Calculated properties

- SrTiO₃/SrZrO₃ superlattice (perovskite structure, (110) orientation), 3 + 1 cation layers per period, relaxed at zero stress, P21: r²SCAN+rVV10 (remark: not checked against measurements) effective number of neighbours coordinating titanium 5.6, maximum titanium offset with respect to its site in the ideal structure 0.19 Å, ⟨Zr–X⟩ bond length 2.062 Å, shortest bond distance involving zirconium 2.027 Å, effective number of neighbours coordinating zirconium 6, maximum zirconium offset with respect to its site in the ideal structure 0.03 Å
- P42/nmc-phase HfO₂ whose cation sites are 18.8% Tb and whose O sites are 4.69% vacant, the vacancies compensating the dopant, no applied stress, one SQS realization with cell contents Hf₂₆Tb₆O₆₁: r²SCAN+rVV10 (remark: the tetragonal cell is distorted, and is tetragonal only on average; nearer to cubic than to tetragonal) average QTAIM atomic charge of Tb 2.22 e, average QTAIM atomic charge of Hf 2.73 e, average QTAIM atomic charge of O -1.38 e
- α-cristobalite SiO₂(101) with a single-silanol density of 4.9 nm⁻², band of the Si-O stretch of OH bonded to Hf and Si (one mode per cell) at the reacting site before the step Hf-O-H* + SiMe3(NMe2) → Hf-O-SiMe3* + HNMe2 (earlier: HfCl4 binds at O-H and loses Cl as HCl, then H2O replaces the grafted group's Cl with OH, releasing HCl (three times)), 1.6 nm² supercell: PBEsol (remark: not checked against measurements) IR intensity per cell with the field normal to the surface 33 km/mol
- glassy phosphosilicate network of composition Si₃₂P₄O₇₄ with 0.125 P atoms per Si, reaction P-O + HBr → P-Br + H-O of one molecule with one P-O bond, single representative site, bond length 1.55 Å, bond angle 152° at the leaving O, nearest neighbors 4 O for the attacked P and 1 P and 1 Si for the leaving O: r²SCAN on r²SCAN+rVV10 geometries (remark: the same calculation in r2SCAN+rVV10 missed its lab check on reaction energies; the glass is a bond-switching model) E(product) − E(empty glass) − E(free molecule) 1.55 eV